First-principles data

Crystal	Symmetry	Theory	Calculated band gap [eV]
Al(NO3)(SeO4)·7H2O	P-1	HSE06	5.90
Pd2LaP	Cmcm, No. 63	HSE06	0.00
Al2Pt8Zr	Immm, No. 71	r²SCAN	0.00
NiZnTl2F6	P4/mmm, No. 123	r2SCAN+U	3.72
CuCaGe2O6	P2_1/c, No. 14	HSE06	4.15
ordered CaTe0.8Se0.2	Immm, No. 71	HSE06	2.29
RhNb8	I4/mmm, No. 139	r²SCAN	0.00
Na4TlIn3O8	R-3m	HSE06	2.83